First-principles data

[LDA] lead- and tantalum-doped TiO2 anatase (1 Pb and 2 Ta in place of titanium in 16 formula units), relaxed to zero stress, lowest-energy configuration sampled, SG P1, axes as in ideal anatase, a ≤ b (remark: not checked against measurements): a = 3.757 Å, b = 3.766 Å, lattice constant c = 10.075 Å, Vf.u. = 35.64 Å³, maximum deviation of the cell angles from 90° = 0.3 °
[LDA on r2SCAN+rVV10 geometries] short-circuited TiN(111)/ZrO2(001)/TiN(111) capacitor with a polar Pca2_1 film and Ti-terminated electrodes, 8 cation planes thick, rock-salt TiN strained to fit the film, abrupt single-domain model, polarization counted from cubic fluorite, with 1/2 F added for each outermost cation at its top interface, polarized away from the top interface (remark: not checked against measurements; a band edge is near the Fermi level in r2SCAN+rVV10, so carriers may spill into the film; electrons in the film probably pin an interface's barrier; a band edge is near the Fermi level in r2SCAN+rVV10, so carriers may spill into the film in the reference capacitor; electrons in the film probably pin an interface's barrier in the reference capacitor): change in electron barrier height at the top interface relative to the stoichiometric interface = -0.07 eV